First-principles data

| Crystal | Symmetry | System | Functional | Remark | Result |
|---|---|---|---|---|---|
| atomic N adsorbed on AlN(0001), with OH on three in four of the top Al atoms and H2O on the rest | - | coverage 1.00 per nm² | ωB97M-V//r²SCAN+rVV10 | not checked against measurements; the slab has an unscreened polarization field; the surface is metastable, as it has a lower form; at best metastable, as a reacted form is lower in r2SCAN+rVV10 | electronic adsorption energy ΔE_ads, exothermic negative -0.07 eV; E_ads (vs. ½ N₂) 4.94 eV |
| ZrC | Fm-3m | Hf migration by the vacancy mechanism, on Zr's site, paired with a vacancy of Zr | r²SCAN | not checked against measurements; a lower resting form isn't counted; a lower path may be missing; activation energies built on it missed their lab check | barrier to long-range 3D migration 5.11 eV; E_saddle,max (solute hops) − E_min (solute–vacancy pair) 5.11 eV |
| Si₀.₅Ge₀.₅(100)-(2×1):F (one F per dimer atom) | - | etch step (*Si)GeF3 + *Ge-F → *Si + *Ge + GeF4(g) (GeF4 leaving, with a neighbour's F; once the site has reacted with 2 F2), at the Ge that starts bonded to F at 1.70, F at 1.76, F at 1.76, F at 2.27 and Si at 2.37 Å, whose 2.37 Å bond breaks, 1.22 nm² cell | r²SCAN+rVV10 | may include the relief of strain in an etched pit; one random arrangement of the alloy | change in perpendicular dipole moment per cell from the starting surface to the end of the step (positive towards the vacuum, any evolved gas removed) 0.29 e Å |
| amorphous oxide of In and Zn in the atomic ratio 5:1 | - | In atom (bonded to 5 O; to 4 O without the defect; 3.43 Å from the defect) at interstitial H (charge +1; as a hydroxyl; nearest metals In at 2.6 Å, In at 2.7 Å, In at 2.8 Å, In at 2.9 Å and In at 3.0 Å) | r²SCAN | such values missed their lab check, which had only other elements; a learned potential made the glass | ¹¹⁵In NMR quadrupolar coupling parameter C_Q 305 MHz; ηQ 0.51 |
| NH₃-mediated hydrolytic cleavage of the Si–Si bond of the silicon model cluster SiHF₂-SiH₃ in water | - | 3 extra explicit H2O, [etchant] = 1 M, associative pathway | PBE0-D3(BJ)/SMD//B3LYP-D4 | this method missed its lab check | G_rel of the reactant complex (RC) at 25 °C, with the infinitely separated reactants set to zero 27.2 kJ/mol; relative Gibbs free energy of TS1 (Si-O bond forming and 2 H transfers, 25 °C, separated reactants set to zero) 21.4 kJ/mol; ΔG of the first intermediate (adduct) vs. separated reactants at 25 °C -22.3 kJ/mol; Gibbs free energy of TS2 (Si–Si bond cleavage) relative to the separated reactants at 25 °C 30.5 kJ/mol; G_rel of intermediate 2 after bond scission and attachment of a new group to the center (25 °C, reference: separated reactants) 15.2 kJ/mol; G_rel of the 3rd TS (2 H transfers, T = 25 °C, separated reactants as reference) 20.0 kJ/mol |
| wurtzite GaN | P63mc | Cd on Ga's site next to a vacancy of N, charge +1, spin 1/2, about Cs symmetry, nucleus: Ga with 4 N at 1.93 to 1.99 Å, 5.16 Å from the atom with the most spin | DD-PBE0 on HSE06 geometries | this charge is never the stable one | e²qQ/h for ⁶⁹Ga 14.1 MHz; spin-up minus spin-down electron count in the atom's Voronoi cell 0.004 electrons |
| HF-modified (4.1 nm⁻²) reconstructed a-SiO₂ surface with OH | - | recoil ejection of SiF2(OH) from the surface, center-of-mass impulse on SiF₂(OH) along the outward normal, with its Si atom 2.76 Å below the highest atom and 1 Si-O bond to the substrate, cell area 1.45 nm², T = 0 K | r²SCAN | a learned potential made the glass | mean partial charge from Bader analysis on the oxygen attached to it before momentum transfer -1.62 e |
| unmodified rhenium (0001) | - | ordered monolayer of the carboxylic acid C9H18O2 (R-COOH → RCOO* + ½ H2, R = octyl), 3.81 molecules per square nanometre, with 1 in the computational cell | r²SCAN+rVV10 on rev-vdW-DF2 geometries | not checked against measurements | energy of reaction per attached molecule starting from the unfunctionalised substrate and the gas (negative if downhill) -2.21 eV; substrate work function before coating 5.18 eV |
| amorphous oxide of In and Ga in the atomic ratio 3:1 | - | Ga atom (bonded to 5 O at 1.85 to 2.04 Å), pristine structure from quench run 5 | r²SCAN with semicore states | such values missed their lab check; a learned potential made the glass | C_Q(⁷¹Ga) -16.1 MHz |
| C | Fd3̄m | tin-carbon pair (Sn_{C}–Cᵢ), ground-state configuration in each charge state | HSE | depends on the cell's size | ΔV_rel (q = -1, EF = EV) 26.9 Å^3; relaxation volume in charge state -1 with the Fermi level at the conduction band minimum 26.0 Å^3; biaxial strain coefficient of the defect formation energy ((001) plane, tensile positive), lowest value over all orientations, charge state -1, Fermi energy at the valence-band edge -1606 meV/%; maximum dE_f/dε over defect orientations for biaxial tensile strain in the (001) plane, q = -1, EF at the VBM -952 meV/%; lowest slope of formation energy vs. tensile strain among defect orientations, uniaxial stress along [110], charge -1, Fermi level at the valence band maximum -866 meV/%; max. dE_f/dε over orientations (uniaxial stress ∥ [110], tensile ε > 0, q = -1, EF = E_VBM) -418 meV/% |
| ZrCp(NMe2)3 adsorbed on hydroxylated monoclinic HfO2(001), with 7.6 bridging OH per nm² | - | coverage 0.95 per nm², reacted: ZrC11H24N3 (with H from the surface, on Hf and O), 3 Zr-C bonds opened | HSE06-D3//r²SCAN+rVV10 | not checked against measurements; other products may be lower | reactive adsorption energy from the gas (negative if exothermic) -2.17 eV |
| BP | F4̄3m | In_B substitutional defect at a 30° Shockley partial with B core, Burgers vector 1/6⟨112⟩, line along ⟨110⟩, glide plane (111), core structure: glide set, with its core atoms paired along the line, one defect per 12.8 Å of line | r²SCAN | - | nearest-neighbour distance of In in the bulk, charge state 0 2.32 angstrom; q_Löwdin(In), bulk, defect charge 0 0.24 e; relaxation volume Ω_rel in the bulk for charge state 0 22.2 Å^3 |
| clean α-Al₂O₃(0001) slab | - | F atom (bonded to C, and to Al of the surface) of intact adsorbed CH2F2, surface concentration Γ = 0.73 nm⁻² | r²SCAN ΔSCF on r²SCAN+rVV10 geometries | its lab check passed, but had no case like this | EB(F 1s) (adsorbate-free surface E_vac = 0, calibrated to one experimental line) 693.91 eV |
| slab of Ge(111) whose top-layer atoms are each capped with one H | - | etch step (*Ge)GeH3 + HCl(g) → *GeH + GeH3Cl(g) (HCl breaking the last Ge-Ge back bond), periodic slab with a lateral area of 1.25 nm² | HSE06-D3(BJ)//r²SCAN+rVV10 | its k-points omit Γ, so the gap may be too wide | calculated band gap of the thin slab before the reaction step, including surface states 1.82 eV; energy of the highest occupied state of the initial slab, referenced to vacuum -4.85 eV; pre-reaction lowest unoccupied energy level of the slab with respect to vacuum -3.04 eV; calculated thin-slab bandgap (transition state, surface states included) 1.80 eV; calculated thin-slab band gap including surface states after the reaction step and removal of any gaseous product 1.82 eV; E_HOMO of the reacted slab (E_vac = 0, any gas product removed) -4.87 eV |
| anatase TiO2 | I41/amd | N on O's site, net spin 2 μB at charge +3 and 1 μB at charge +2, in a metastable form at charge +3 | DD-r²SCAN | one charge is never the lowest (negative U); such values missed their lab check | lattice relaxation energy in charge state +3, starting from the relaxed structure of charge state +2 1.53 eV; lattice relaxation energy in charge state +2, starting from the relaxed structure of charge state +3 1.65 eV |
| otherwise H-passivated Si(001)-(2×1) surface | - | band of the symmetric Si-H stretch of SiH3 bonded to Si (one mode per cell) at the reacting site after the step SiH3CH3(g) → SiH3* + CH3* (at the two atoms of one dimer (bare Si and bare Si)), lateral cell size 2.4 nm² | GGA-PBEsol | not checked against measurements; the product may have lower forms; rough, from few k-points | per-cell infrared absorption intensity summed over x and y in the surface plane 11 km/mol |
| aqueous cleavage of the Si-O bond of Si(OH)3-OGe(OH)3 (a cluster model of SiGe's oxide) by HF with HCl | - | associative route in 1 M pre-associated etchant with 3 extra explicit solvent waters | PBE0-D3(BJ)/SMD//B3LYP-D4 | this method missed its lab check | Gibbs free energy of the product complex relative to the separated reactants at 25 °C -11.3 kJ/mol |
| bimolecular gas-phase exchange TaF₅ + GeH₄ → TaHF₄ + GeH₃F | - | - | PBE0-D3(BJ)//ωB97X-D3(BJ) | not checked against measurements; the saddle lies below the separated products | activation enthalpy ΔH‡ at 298 K for the singlet pathway from isolated reactants 94.9 kJ/mol |
| SiH₃N(CH₃)₂ adsorbate on a tetragonal MoSi₂(112) slab with Si termination and a pre-existing Cl adlayer of 8.1 atoms nm⁻² | - | simulation cell of 1.24 nm² in the surface plane | rev-vdW-DF2 | the surface itself rearranges; the layer has a lower arrangement that the search missed; may include a further rebuilding of the surface | d(C–N) in the adsorbate 1.45 angstrom; d(N–Si) in the adsorbate 1.73 angstrom; length of the longest Si-H bond within the adsorbed species 1.52 angstrom |
| a single Hf adatom on Fe(100) | - | - | transition-state theory on RPBE | the same calculation in r2SCAN+rVV10 missed its lab check on barriers; a lower route may have been missed | jump rate per path along the easiest diffusion direction at 25 °C 69000 s⁻¹; jump rate per path along the easiest diffusion direction at 100 °C 2.1e+06 s⁻¹; jump rate per path along the easiest diffusion direction at 250 °C 1e+08 s⁻¹; jump rate per path along the easiest diffusion direction at 400 °C 8.7e+08 s⁻¹ |
| δ-ZnCl2(100) | - | ligand transfer Cl* + Hacac → acac* + HCl, which hands acac to a top Zn atom (originally bonded to 4 Cl), 1.82 nm² cell | transition-state theory on ωB97M-V//r²SCAN+rVV10 | r2SCAN+rVV10 missed its lab check on barriers; a lower path may exist | log10 of the first-order rate constant in s⁻¹ for reaction of the adsorbed reactant at 150 °C -3.9; log10 of the first-order rate constant in s⁻¹ for reaction of the adsorbed reactant at 250 °C -0.7; log10 of the first-order rate constant in s⁻¹ for reaction of the adsorbed reactant at 350 °C 1.6 |
| monoclinic ZrO2 | P21/c | Sc on Zr's site next to a vacancy of O, charge +2, spin 1/2, on the O site with 3 Zr at a mean 2.09 Å, about C1 symmetry, nucleus: Sc with 6 O at 2.04 to 2.17 Å, part of the defect, 2.17 Å from the atom with the most spin | HSE | transition-metal guests' couplings missed their lab check | A(⁴⁵Sc) principal value of smallest magnitude -9.46 MHz; middle-magnitude principal ⁴⁵Sc HFCC -14.0 MHz; largest-magnitude principal ⁴⁵Sc HFCC -15.1 MHz; core contribution to the ⁴⁵Sc Fermi contact term 1.36 MHz |
| TaSi2 | P6222 | Nb migration by the vacancy mechanism, on Ta's site, paired with a vacancy of Ta | r²SCAN | not checked against measurements; an upper bound; activation energies built on it missed their lab check | migration barrier Em (∥ [001]) 5.68 eV; upper bound on the barrier to 3D long-range migration, Em 5.70 eV; E_saddle,max (solute hops) − E_min (solute–vacancy pair) 5.43 eV |
| S diffusion along the coincidence interface of Cu(111) with N-terminated wurtzite AlN(000-1) | - | surface cell ratio 13:9, misorientation 13.9°, ε1 = -2.2% and ε2 = -2.2% in AlN | RPBE | the same calculation in r2SCAN missed its lab check; an idealized interface; the cell's two interfaces act on each other across the thin layer | migration energy of the S–vacancy pair on Cu sites along [1̄01] 1.28 eV; migration energy of the S–vacancy pair on Cu sites along [12̄1] 1.28 eV; activation energy for migration of the S interstitial or interstitialcy along [1̄01] 0.61 eV; activation energy for migration of the S interstitial or interstitialcy along [12̄1] 0.61 eV |
| surface reaction Mo((CH₃)₃CN)2Cl₂(a) → Mo((CH₃)₃CN)2Cl(a) + Cl(a) on Mo(110) with a preadsorbed Al density of 14.3 nm⁻² | - | simulation cell of 1.75 nm² in the surface plane | rev-vdW-DF2 | this method missed its lab check on clean surfaces' barriers; an adsorbed state may be short-lived; it may split as it lands | Ea from the adsorbed reactant 0.06 eV |
| amorphous InGaZnO₄ with 6.9×10¹⁴ OH/cm² | - | reaction O-Zr(C5H5)(NMe2)2* + H2O → O-Zr(C5H5)(NMe2)(OH)* + HNMe2 (co-reactant's ligand exchange; following O-H* + ZrCp(NMe2)3 → O-Zr(C5H5)(NMe2)2* + HNMe2; the grafted Zr is bonded to two O of the surface), 1.16 nm² slab cell | transition-state theory on r²SCAN+rVV10 | this method missed its lab check on barriers; a higher saddle may lie on the way; a lower path may exist; one patch of a glass that a learned potential made; the products lie above the transition state; the saddle may be that of another motion | log10 of the reaction rate per free site in s⁻¹ from the gas at 1 Torr and 200 °C 3.5; log10 of the reaction rate per free site in s⁻¹ from the gas at 1 Torr and 300 °C 3.4; log10 of the reaction rate per free site in s⁻¹ from the gas at 1 Torr and 400 °C 3.3; log₁₀ of the first-order rate constant for reaction from the adsorbed state, in s⁻¹, at 100 °C 2.4; log₁₀ of the first-order rate constant for reaction from the adsorbed state, in s⁻¹, at 200 °C 4.7; log₁₀ of the first-order rate constant for reaction from the adsorbed state, in s⁻¹, at 300 °C 6.3 |
| amorphous Ga2O3 | - | Ga atom (bonded to 5 O; 2.38 Å from the defect) at interstitial H (charge -1; as a hydroxyl; nearest metals Ga at 2.4 Å, Ga at 2.4 Å, Ga at 2.5 Å, Ga at 3.0 Å and Ga at 3.2 Å) | r²SCAN | such values missed their lab check; a learned potential made the glass; metals trap two of the electrons | C_Q(⁷¹Ga) -8.4 MHz; ηQ 0.66 |
| Cu(111) (clean surface) | - | Sn atom (bonded to 4 O, and to Cu of the surface) of intact adsorbed Sn(OMe)4, surface concentration Γ = 1.14 nm⁻² | RPBE ΔSCF on r²SCAN+rVV10 geometries | not checked against measurements; partly dissociated, with a bond stretched by over 18% | core-level Sn 3d5/2 binding-energy shift (relative to Sn bonded to 4 O in gaseous Sn(OMe)4, after adding the adsorbate-free surface's work function) -2.58 eV |
| amorphous In-Zn oxide (In:Zn = 1:3) | - | Zn atom (bonded to 4 O; 3.99 Å from the defect) at an O vacancy holding one H (charge -1; as H on metal; the missing O was bonded to 3 In and 1 Zn; nearest metals In at 1.6 Å, In at 2.0 Å, Zn at 2.3 Å, In at 2.7 Å and In at 3.6 Å) | r²SCAN | such values missed their lab check; a learned potential made the glass; it may ionize in a larger cell; metals trap two of the electrons, and in HSE06 such forms are almost never as stable as charge +1 | ⁶⁷Zn quadrupolar coupling constant C_Q 20.2 MHz; ηQ 0.54 |
| aqueous Hf-O scission with the HF/H₃O⁺ pair as the etchant (HfF₃-OHf(OH)₃ cluster for HfO₂) | - | extra explicit H2O: 3, etchant: 1 mol/L, preassociated, pathway: metal binds incoming ligand first | B3LYP-D4/C-PCM | this method missed its lab check; the metal has fewer neighbors than in many solids, so may react far more easily than its film; the metal may hold too few waters; ωB97M-V's barriers on metals are below measured ones; forms with a further bridge, which can be much lower, were left out | Gibbs free energy increase at 25 °C between the two points that define the ωB97M-V barrier 49.8 kJ/mol |
| aqueous oxidation of the Si-H bond of Si-H at a corner of a ten-atom cage cut from silicon and capped with H, as on a (111) face (a cluster model of silicon) by H2SO5 | - | 3 more explicit waters, c(etchant) = 1 mol/L, etchant preassembled, oxidation in one step | ωB97M-V/SMD//B3LYP-D4 | this method missed its lab check; B3LYP-D4 and ωB97M-V disagree, so the saddle may be misplaced; probably too high, as this functional overestimates saddles with a long O-O bond | effective activation Gibbs energy at 25 °C (maximum rise above the lowest preceding minimum, reactants included) 136.8 kJ/mol; log10 of the pseudo-first-order Eyring rate constant per bond in s⁻¹ at 25 °C and 1 mol/L preassociated etchant -11.2 |
| Ru(0001) with 0.25 ML of O in hcp hollows, (2×2) | - | band of the rock of CH3 bonded to Al (mixed with the rock of CH3 bonded to Al and Ru; Al-C stretch of CH3 bonded to Al; the higher in wavenumber of 2 such; one mode per cell) at the reacting site after the step AlMe3 → AlMe2* + Me*, lateral cell size 1.0 nm² | GGA-PBEsol | not checked against measurements; the product may have lower forms | infrared intensity per cell for polarization perpendicular to the surface 44 km/mol |